| formula | symmetry | method | remark | result | lab value |
|---|---|---|---|---|---|
| NaBaInSe3 | Cmcm | r2SCAN+rVV10 | - | computed E_g^dir 1.55 eV | - |
| ZrTaO4 | I41md | HSE | - | computed E_g^dir 0.83 eV | - |
| monoclinic BaS3O9 | No. 4 | HSE | - | computed E_g^dir 4.80 eV; computed energy gap including spin-orbit interaction 4.77 eV | - |
| tetragonal CuHg2GaSe4 | No. 121 | HSE | - | computed E_g^dir 0.48 eV; computed energy gap including spin-orbit interaction 0.38 eV; computed SOC-corrected minimum direct gap 0.38 eV | - |
| Li3Ca3Bi2Sb | P-62m | HSE | - | computed E_g^dir 1.40 eV; computed energy gap including spin-orbit interaction 0.95 eV; computed SOC-corrected minimum direct gap 0.95 eV | - |
| tetragonal Ba2CrMoO6 | No. 139 | HSE | - | computed E_g^dir 1.22 eV | - |
| trigonal Cu2ScGaO4 | No. 164 | HSE | - | computed E_g^dir 3.65 eV; computed energy gap including spin-orbit interaction 2.51 eV | - |
| tetragonal Sr2ZnO2Br2 | No. 139 | HSE | - | computed E_g^dir 4.81 eV; computed energy gap including spin-orbit interaction 3.25 eV | - |
| orthorhombic Tl3TiF6 | No. 71 | HSE | - | computed E_g^dir 2.06 eV; computed energy gap including spin-orbit interaction 1.82 eV | - |
| tetragonal Ba2AgCuS2F2 | No. 115 | r²SCAN | - | computed E_g^dir 1.92 eV | - |
| HfSnF6 | P2/c | HSE | - | computed E_g^dir 5.19 eV; computed energy gap including spin-orbit interaction 5.15 eV; computed SOC-corrected minimum direct gap 5.15 eV | - |
| monoclinic CsTlCdBr4 | No. 11 | r2SCAN+rVV10 | - | computed E_g^dir 3.86 eV; computed energy gap including spin-orbit interaction 3.50 eV | - |
| rhombohedral NaErS2 | No. 166 | GW (G₀W₀@r2SCAN) | 4f levels left out | computed E_g^dir 5.01 eV; renormalisation factor Z at the valence-band maximum 0.78; QP renormalization factor Z_CBM 0.81 | - |
| hexagonal K3EuGe2O7 | No. 194 | HSE | - | computed E_g^dir 3.78 eV | - |
| CaYb(CN2)Cl2 | Cm | HSE | - | computed E_g^dir 3.26 eV; computed energy gap including spin-orbit interaction 2.60 eV; computed SOC-corrected minimum direct gap 2.63 eV | - |
| monoclinic KLiTiTe3 | No. 11 | HSE | - | computed E_g^dir 0.55 eV; computed energy gap including spin-orbit interaction 0.32 eV; computed SOC-corrected minimum direct gap 0.36 eV | - |
| anhydrous carnotite (KUVO6) | - | r²SCAN | - | computed E_g^dir 2.44 eV; computed energy gap including spin-orbit interaction 2.09 eV | - |
| Ba4IrO6 | R-3c | HSE | - | computed E_g^dir 1.56 eV | - |
| triclinic MnFeTi2O6 | No. 1 | HSE | - | computed E_g^dir 2.66 eV | - |
| tetragonal LiCuScF6 | No. 102 | r²SCAN | - | computed E_g^dir 1.16 eV | - |
| hexagonal Ca2ZnP2 | No. 194 | HSE | - | computed E_g^dir 1.27 eV; computed energy gap including spin-orbit interaction 1.17 eV | - |
| monoclinic Ca2MoO4F | No. 12 | r2SCAN+U | - | computed E_g^dir 2.38 eV | - |
| triclinic C12H12N2O5SZn | No. 2 | r2SCAN+rVV10 | - | computed E_g^dir 2.42 eV | - |
| KAuSe2 | P4/mbm | HSE | - | computed E_g^dir 1.90 eV; computed energy gap including spin-orbit interaction 1.60 eV; computed SOC-corrected minimum direct gap 1.86 eV | - |
| tetragonal Sr2CoO2Cl2 | No. 139 | HSE | - | computed E_g^dir 4.22 eV | - |
| orthorhombic Rb2CuCl3 | No. 62 | HSE | - | computed E_g^dir 3.93 eV; computed energy gap including spin-orbit interaction 3.89 eV | - |
| Rb4KNaBi2 | P-6m2 | HSE | - | computed E_g^dir 0.37 eV; computed energy gap including spin-orbit interaction 0.00 eV | - |
| Sr2AgP | R-3m | r2SCAN+rVV10 | - | computed E_g^dir 0.76 eV | - |
| triclinic Pb2Mn(HF2)F8 | No. 2 | HSE | - | computed E_g^dir 0.32 eV; computed energy gap including spin-orbit interaction 0.31 eV | - |
| monoclinic K2Pu2TiS6 | No. 12 | HSE | - | computed E_g^dir 1.40 eV | - |
| NiAs-type MgSe | No. 194 | HSE | - | computed E_g^dir 3.38 eV; computed energy gap including spin-orbit interaction 3.21 eV; computed SOC-corrected minimum direct gap 3.24 eV | MgSe (zincblende, F-43m): band gap 4.0 eV |
| monoclinic Rb2CaSn2Se4 | No. 12 | HSE | - | computed E_g^dir 1.26 eV; computed energy gap including spin-orbit interaction 1.17 eV; computed SOC-corrected minimum direct gap 1.24 eV | - |